Simulation summary

amorphous InGaZnO4 of low density (5.24 g/cm³), In atom (bonded to 5 O; 2.75 Å from the defect) at interstitial H (charge +1; as a hydroxyl; nearest metals Zn at 2.5 Å, Zn at 2.6 Å, Zn at 2.6 Å, In at 2.7 Å and In at 3.2 Å); DFT (r2SCAN) (remark: such values missed their lab check, which had only other elements; a learned potential made the glass; includes a lasting rearrangement of the glass); quadrupole coupling C_Q of ¹¹⁵In: 239 MHz; field-gradient asymmetry η: 0.57
gaseous SnHEt2, name: diethylhydridotin; ωB97M-V//ωB97X-D3(BJ) (remark: not checked against measurements); vertical ionization energy: 7.31 eV; adiabatic ionization energy: 6.49 eV; vertical electron affinity: 1.04 eV; adiabatic electron affinity: 1.66 eV; anion vertical detachment energy: 2.04 eV
amorphous In-Ga-Zn oxide (In:Ga:Zn = 2:2:1), O atom (bonded to 2 In and 1 Ga; 3.11 Å from the defect) at interstitial H (charge -1; as a hydroxyl; nearest metals In at 2.6 Å, In at 2.6 Å, In at 2.8 Å, Zn at 3.1 Å and In at 3.2 Å); DFT (r2SCAN) (remark: not checked against measurements; a learned potential made the glass; metals trap two of the electrons, and in HSE06 such forms are almost never as stable as charge +1; includes a lasting rearrangement of the glass; without the cell's charged background, about 0.2 eV higher per unit of positive charge; with the core hole its sign may differ); initial-state O 1s binding-energy shift (relative to its element's mean in the defect-free film): 0.12 eV; initial-state O 1s binding-energy shift (relative to the same atom without the defect): -0.16 eV
wurtzite Ga0.75Sc0.25N alloyed with La at 12.5% of the cation sites, zero pressure, one Ga30Sc12La6N48 SQS; DFT (r2SCAN) (remark: not checked against measurements); lattice constant a: 3.388 Å; lattice constant c: 5.288 Å
amorphous SiO2, reaction Si-O + HBr → Si-Br + H-O of one molecule with one Si-O bond, at one 1.62 Å bond picked for a low product, with the attacked Si bonded to 4 O, and the leaving O to 2 Si at an angle of 143° to the bond, in the product; r2SCAN+rVV10 (remark: a learned potential made the glass); distance from the attacked Si to the leaving O: 3.68 Å; distance from the attacked Si to the molecule's Br: 2.19 Å; distance from the molecule's Br to the transferred H: 3.33 Å; distance from the leaving O to the transferred H: 0.97 Å
transition state of the gas-phase reaction CoCp2 + Si(OH)(NH2)3 → Co(OSi(NH2)3)Cp + CpH, quartet path; second reactant: a molecular model of a silanol on nitride; surface modeled: silicon nitride; ωB97X-D3(BJ) (remark: another of the model's groups binds in the highest saddle, which may lie too low); H-C distance (forming bond): 1.33 Å; H-C Mayer bond order (forming bond): 0.55
polar orthorhombic HfO2 (space group 29) with cation-site Y at 6.25% and compensating O vacancies on 1.56% of the O sublattice, (111) film, +2% biaxial strain, one Hf30Y2O63 SQS; DFT (LDA) (remark: not checked against measurements); mean static permittivity (at fixed strain): 24.0; static permittivity normal to the film (at fixed strain): 22.7; mean optical permittivity: 5.07; static permittivity along the long axis a (at fixed strain): 20.4; static permittivity along b (at fixed strain): 25.6; static permittivity along the polar axis c (at fixed strain): 26.0
B_ad on the (111) face of Rh, boron in the energetically favored site, area density 1.8 nm⁻²; rev-vdW-DF2; largest displacement of a host atom: 0.11 Å; strain energy of the host lattice: 0.16 eV